Computed values

| Formula | Case | Method | Length of the new Sn-S bond in the product [Å] |
|---|---|---|---|
| hydroxylated α-cristobalite SiO2(101) (single silanols, 4.9 OH/nm²) | reaction O-Sn(NMe2)3* + H2S → O-Sn(NMe2)2(SH)* + HNMe2 (co-reactant's ligand exchange; following O-H* + Sn(NMe2)4 → O-Sn(NMe2)3* + HNMe2; the grafted Sn is bonded to one O of the surface), 1.63 nm² surface cell | r²SCAN+rVV10 | 2.40 |